## PdIn on BAs(001)
r2SCAN with HSE06 band edges results
remark: this method failed a lab check: a barrier's change between two contacts on one III–V crystal; this method failed a lab check: a barrier's change between two nitrides or other such compounds on Si or Ge
n-type Schottky barrier: 1.38 eV
p-type Schottky barrier: 0.38 eV

## AlGaP (Al fraction 0.1875)/ZnMgS (Zn fraction 0.875) grown on Al0.1875Ga0.8125P(110)
HSE06 + SOC results
VBO (Al0.1875Ga0.8125P − Zn0.875Mg0.125S): 1.162 eV
calculated energy gap of Al0.1875Ga0.8125P: 2.245 eV
calculated energy gap of Zn0.875Mg0.125S: 3.401 eV